With PBE+D3(BJ), we obtain for the (110) surface plane of ordered In0.8Al0.2N [C2/m] (film thickness 9.1 Å) (remark: doubtful: it includes the strain energy of another functional's geometry) a surface energy σ of 2.1 J/m². With DFT (PBEsol), we obtain for the (101) surface of RhPb2 [I4/mcm] (6.6 Å film) a surface energy σ of 0.7 J/m². With rVV10, we obtain for the (001) surface plane of face-centered cubic palladium (film thickness 5.9 Å) (remark: doubtful: it includes the strain energy of another functional's geometry) a surface energy σ of 1.8 J/m². In experiments on Pd (fcc, Fm-3m), the mean surface energy is 2.1 J/m². Calculations on the (010) surface plane of gallium-I (film thickness 11.7 Å) with PET-MAD-S 1.6 (machine-learned potential) yield a surface energy σ of 1.0 J/m². In the lab, Ga (Cmce) shows a mean surface energy of 0.767 J/m² (283 to 293 K). Calculations on the (001) surface plane of clausthalite (lead(II) selenide) (film thickness 9.3 Å) with WC (remark: doubtful: it includes the strain energy of another functional's geometry) yield a surface energy σ of 0.3 J/m². Calculations on the (110) surface of ScTaRu2 [Fm-3m] (11.1 Å film) with r2SCAN+SOC (remark: doubtful: it includes the strain energy of another functional's geometry) yield a surface energy σ of 2.6 J/m². With DFT (LDA), we obtain for the (10-10) surface of Pt2Al3 [P-3m1] (3.6 Å film) (remark: doubtful: it includes the strain energy of another functional's geometry) a surface energy σ of 2.4 J/m². Calculations on the (11-20) surface plane of Nb2CO [P-6m2] (film thickness 6.0 Å) with DFT (LDA) (remark: doubtful: it includes the strain energy of another functional's geometry) yield a surface energy σ of 3.0 J/m². Calculations on the (010) surface plane of silicon dioxide (SiO2) [Pna2_1] (film thickness 7.1 Å) with DFT (r2SCAN) yield a surface energy σ of 2.2 J/m². In the lab, SiO2 (amorphous) shows a mean surface energy of 0.259 J/m² (296 K, heat of solution). Calculations on the (100) surface plane of Ni2GaSb [Pmn2_1] (film thickness 3.6 Å) with DFT (LDA) (remark: doubtful: it includes the strain energy of another functional's geometry) yield a surface energy σ of 1.3 J/m². Calculations on the (11-20) surface plane of strontium cerate (SrCeO3) [P3m1] (film thickness 3.9 Å) with DFT (PBE) yield a surface energy σ of 0.7 J/m². With DFT (PBEsol), we obtain for the (110) surface plane of TaRuNiAl [P4mm] (film thickness 8.4 Å) a surface energy σ of 2.2 J/m². Calculations on the (100) surface plane of CoNiSi2 [P2_1] (film thickness 13.2 Å) with DFT (PBEsol) yield a surface energy σ of 2.2 J/m². Calculations on the (100) surface plane of perovskite barium zirconium sulfide (film thickness 10.6 Å) with DFT (r2SCAN) yield a surface energy σ of 0.6 J/m². With DFT (LDA), we obtain for the (010) surface plane of Rb2CaHfSe4 [C2/m] (film thickness 6.1 Å) (remark: doubtful: it includes the strain energy of another functional's geometry) a surface energy σ of 0.7 J/m². With DFT (r2SCAN), we obtain for the (010) surface plane of β-gold monoselenide (film thickness 3.7 Å) (remark: doubtful: it includes the strain energy of another functional's geometry) a surface energy σ of 0.6 J/m². With PET-OMat-S (machine-learned potential), we obtain for the (111) surface plane of fluorite-type cobalt disilicide [Fm-3m] (film thickness 15.3 Å) a surface energy σ of 1.3 J/m². With MACE-MPA-0 (machine-learned potential), we obtain for the (10-10) surface plane of α-tantalum hemicarbide [P-3m1] (film thickness 13.4 Å) a surface energy σ of 3.2 J/m². Calculations on the (110) surface of SbVSe4 [Imma] (5.2 Å film) with DFT (PBE) (remark: doubtful: it includes the strain energy of another functional's geometry) yield a surface energy σ of 0.2 J/m². Calculations on the (010) surface plane of Ga3PAsSb [Cm] (film thickness 8.2 Å) with PET-MAD-S 1.6 (machine-learned potential) yield a surface energy σ of 0.6 J/m². With DFT (r2SCAN), we obtain for the (11-20) surface of WC-type NbN [P-6m2] (10.3 Å film) a surface energy σ of 3.2 J/m². With PET-MAD-S 1.6 (machine-learned potential), we obtain for the (100) surface plane of ordered Cs0.5Li0.5Br [P4/nmm] (film thickness 15.7 Å) a surface energy σ of 0.2 J/m². With DFT (r2SCAN), we obtain for the (110) surface of SrCaPBr [P4/mmm] (6.1 Å film) (remark: doubtful: it includes the strain energy of another functional's geometry) a surface energy σ of 0.3 J/m². Calculations on the (11-20) surface plane of In2CO [P3m1] (film thickness 5.6 Å) with DFT (PBEsol) (remark: doubtful: it includes the strain energy of another functional's geometry) yield a surface energy σ of 1.1 J/m².